Simulation summary

* Cs2LiGeCl5 (#36): r2SCAN+rVV10 5p-projected electron count per Cs site in the occupied bands 6.0, normalized first moment of the occupied Cs 5p projected density of states about the VBM -6.71 eV, 4s-projected electron count per Ge site in the occupied bands 1.9, normalized first moment of the occupied Ge 4s projected density of states about the VBM -5.49 eV, 4p-projected electron count per Ge site in the occupied bands 1.5, 3p-projected electron count per Cl site in the occupied bands 5.6
* CaFeB4 (Cmmm): DFT-r2SCAN 3d-projected electron count per Fe site in the occupied bands 6.7, centre of gravity of the occupied Fe 3d states with respect to the Fermi energy -2.32 eV, 2p-projected electron count per B site in the occupied bands 2.7, centre of gravity of the occupied B 2p states with respect to the Fermi energy -3.95 eV
* MoRh3Zn2 (#123): DFT-r2SCAN 4d-projected electron count per Mo site in the occupied bands 5.0, centre of gravity of the occupied Mo 4d states with respect to the Fermi energy -2.78 eV, 4d-projected electron count per Rh site in the occupied bands 8.5, centre of gravity of the occupied Rh 4d states with respect to the Fermi energy -2.53 eV, 3d-projected electron count per Zn site in the occupied bands 10, centre of gravity of the occupied Zn 3d states with respect to the Fermi energy -7.00 eV
* C10H14Cl2CoN2O2 (#2): r2SCAN+rVV10 2p-projected electron count per N site in the occupied bands 3.6, normalized first moment of the occupied N 2p projected density of states about the VBM -5.26 eV, 1s-projected electron count per H site in the occupied bands 0.6, normalized first moment of the occupied H 1s projected density of states about the VBM -6.97 eV, 3d-projected electron count per Co site in the occupied bands 7.2, normalized first moment of the occupied Co 3d projected density of states about the VBM -1.85 eV
* Mg2BiSe (#166): DFT-r2SCAN 6s-projected electron count per Bi site in the occupied bands 1.9, centre of gravity of the occupied Bi 6s states with respect to the Fermi energy -11.05 eV, 6p-projected electron count per Bi site in the occupied bands 4.3, centre of gravity of the occupied Bi 6p states with respect to the Fermi energy -2.53 eV, 4p-projected electron count per Se site in the occupied bands 5.4, centre of gravity of the occupied Se 4p states with respect to the Fermi energy -4.31 eV
* Sr2Pt5Ge3 (#72): DFT-r2SCAN 5d-projected electron count per Pt site in the occupied bands 9.1, centre of gravity of the occupied Pt 5d states with respect to the Fermi energy -3.47 eV, 4s-projected electron count per Ge site in the occupied bands 1.5, centre of gravity of the occupied Ge 4s states with respect to the Fermi energy -9.21 eV, 4p-projected electron count per Ge site in the occupied bands 2.9, centre of gravity of the occupied Ge 4p states with respect to the Fermi energy -3.98 eV
* calcite-type FeBO3 (#167): r2SCAN+U 3d-projected electron count per Fe site in the occupied bands 5.6, normalized first moment of the occupied Fe 3d projected density of states about the VBM -5.83 eV, 2p-projected electron count per B site in the occupied bands 1.0, normalized first moment of the occupied B 2p projected density of states about the VBM -4.89 eV, 2p-projected electron count per O site in the occupied bands 5.0, normalized first moment of the occupied O 2p projected density of states about the VBM -3.23 eV
* MnNi4Ga3 (#166): DFT-r2SCAN 4p-projected electron count per Ga site in the occupied bands 2.6, centre of gravity of the occupied Ga 4p states with respect to the Fermi energy -4.45 eV
* YSc2RhPd2Sn3 (#38): DFT-r2SCAN 4d-projected electron count per Pd site in the occupied bands 9.3, centre of gravity of the occupied Pd 4d states with respect to the Fermi energy -3.56 eV, 5s-projected electron count per Sn site in the occupied bands 1.4, centre of gravity of the occupied Sn 5s states with respect to the Fermi energy -7.97 eV, 5p-projected electron count per Sn site in the occupied bands 3.0, centre of gravity of the occupied Sn 5p states with respect to the Fermi energy -3.01 eV
* Ca2MgAu4Zn3 (P-4m2): DFT-r2SCAN 5d-projected electron count per Au site in the occupied bands 9.8, centre of gravity of the occupied Au 5d states with respect to the Fermi energy -4.92 eV, 3d-projected electron count per Zn site in the occupied bands 10, centre of gravity of the occupied Zn 3d states with respect to the Fermi energy -7.55 eV
* V3Mo2Cr2 (#12): DFT-r2SCAN 3d-projected electron count per V site in the occupied bands 3.9, centre of gravity of the occupied V 3d states with respect to the Fermi energy -1.63 eV, 4d-projected electron count per Mo site in the occupied bands 5.4, centre of gravity of the occupied Mo 4d states with respect to the Fermi energy -2.32 eV, 3d-projected electron count per Cr site in the occupied bands 5.1, centre of gravity of the occupied Cr 3d states with respect to the Fermi energy -1.84 eV
* Cs2PtNpO6 (#139): DFT-r2SCAN 5f-projected electron count per Np site in the occupied bands 3.7, normalized first moment of the occupied Np 5f projected density of states about the VBM -1.72 eV, 2p-projected electron count per O site in the occupied bands 4.7, normalized first moment of the occupied O 2p projected density of states about the VBM -2.99 eV
* Sm-type Gd: DFT-r2SCAN 5d-projected electron count per Gd site in the occupied bands 2.1, centre of gravity of the occupied Gd 5d states with respect to the Fermi energy -1.13 eV, 4f-projected electron count per Gd site in the occupied bands 7.0, centre of gravity of the occupied Gd 4f states with respect to the Fermi energy -5.74 eV
* SrAl12O19 (P63/mmc): DFT-r2SCAN 3p-projected electron count per Al site in the occupied bands 0.7, normalized first moment of the occupied Al 3p projected density of states about the VBM -4.27 eV, 2p-projected electron count per O site in the occupied bands 5.2, normalized first moment of the occupied O 2p projected density of states about the VBM -3.08 eV
* K3Y2PuS6 (#12): r2SCAN+rVV10 3p-projected electron count per K site in the occupied bands 6.0, normalized first moment of the occupied K 3p projected density of states about the VBM -14.06 eV, 4d-projected electron count per Y site in the occupied bands 1.7, 6d-projected electron count per Pu site in the occupied bands 2.0, 5f-projected electron count per Pu site in the occupied bands 5.3, normalized first moment of the occupied Pu 5f projected density of states about the VBM -0.58 eV
* La3Ga11 (Immm): DFT-r2SCAN 4p-projected electron count per Ga site in the occupied bands 1.9, centre of gravity of the occupied Ga 4p states with respect to the Fermi energy -3.52 eV
* Pd4ZnIn3 (#123): DFT-r2SCAN 5p-projected electron count per In site in the occupied bands 2.1, centre of gravity of the occupied In 5p states with respect to the Fermi energy -3.96 eV
* K6PbBr8 (#148): r2SCAN+rVV10 3p-projected electron count per K site in the occupied bands 6.0, normalized first moment of the occupied K 3p projected density of states about the VBM -12.06 eV, 6s-projected electron count per Pb site in the occupied bands 2.0, normalized first moment of the occupied Pb 6s projected density of states about the VBM -6.09 eV, 6p-projected electron count per Pb site in the occupied bands 1.4, 4p-projected electron count per Br site in the occupied bands 5.7
* AcCrO4Br (C2/m): DFT-r2SCAN 3d-projected electron count per Cr site in the occupied bands 3.8, normalized first moment of the occupied Cr 3d projected density of states about the VBM -5.27 eV, 6d-projected electron count per Ac site in the occupied bands 1.0, normalized first moment of the occupied Ac 6d projected density of states about the VBM -3.57 eV, 5f-projected electron count per Ac site in the occupied bands 0.4, normalized first moment of the occupied Ac 5f projected density of states about the VBM -2.93 eV
* Y6GeSi2Se3 (C2/m): DFT-r2SCAN 3p-projected electron count per Si site in the occupied bands 3.3, centre of gravity of the occupied Si 3p states with respect to the Fermi energy -1.34 eV, 4p-projected electron count per Se site in the occupied bands 4.7, centre of gravity of the occupied Se 4p states with respect to the Fermi energy -3.98 eV
* orthorhombic CuTa2O6 (Pmmm): r2SCAN+U 3d-projected electron count per Cu site in the occupied bands 9.2, normalized first moment of the occupied Cu 3d projected density of states about the VBM -3.42 eV, 5d-projected electron count per Ta site in the occupied bands 2.3, normalized first moment of the occupied Ta 5d projected density of states about the VBM -4.05 eV, 2p-projected electron count per O site in the occupied bands 4.9, normalized first moment of the occupied O 2p projected density of states about the VBM -2.76 eV
* BaLaI5 (P21/m): r2SCAN+rVV10 5p-projected electron count per Ba site in the occupied bands 6.0, normalized first moment of the occupied Ba 5p projected density of states about the VBM -12.19 eV, 5d-projected electron count per La site in the occupied bands 1.8, 4f-projected electron count per La site in the occupied bands 0.2, normalized first moment of the occupied La 4f projected density of states about the VBM -1.29 eV, 5p-projected electron count per I site in the occupied bands 5.5
* Ra2SnTe2S2 (#11): r2SCAN+rVV10 5s-projected electron count per Sn site in the occupied bands 1.3, normalized first moment of the occupied Sn 5s projected density of states about the VBM -8.19 eV, 5p-projected electron count per Sn site in the occupied bands 2.3, 5s-projected electron count per Te site in the occupied bands 1.8, normalized first moment of the occupied Te 5s projected density of states about the VBM -10.18 eV, 5p-projected electron count per Te site in the occupied bands 4.9
* HfCoAs (#62): DFT-r2SCAN 5d-projected electron count per Hf site in the occupied bands 3.3, centre of gravity of the occupied Hf 5d states with respect to the Fermi energy -3.25 eV, 3d-projected electron count per Co site in the occupied bands 8.0, centre of gravity of the occupied Co 3d states with respect to the Fermi energy -1.84 eV, 4s-projected electron count per As site in the occupied bands 1.4, centre of gravity of the occupied As 4s states with respect to the Fermi energy -12.89 eV